- CrOF (Pmn21): DFT-PBE average volume per atom 10.8 Å^3/atom
- MgBe3S4 (I-42m): r²SCAN+rVV10 net magnetic moment μ 0.00 μB per atom
- LiThGeF7 (P1): DFT (r2SCAN) average volume per atom 14.5 Å^3/atom
- CoFeSe4 (P2/m): DFT (r2SCAN) density ρ 7.03 g cm⁻³, cohesive energy (E_coh) 3.55 eV per atom, total density of states (TDOS) at E_F 0.26 per eV per atom
- IrCu3H6 (R-3m): DD-r²SCANH with spin-orbit coupling DD-r2SCANH minimum direct gap minus fundamental gap 0.95 eV
- CaBiF7 (P21/m): DFT (r2SCAN) formation enthalpy -2.73 eV per atom
- NaLiBe2N2 (P-1): r²SCAN+rVV10 shear elastic modulus 49 GPa, tensile modulus 124 GPa
- CsSnAs (P63mc), start: r²SCAN: GW (G0W0@r²SCAN) calculated band-gap energy 0.71 eV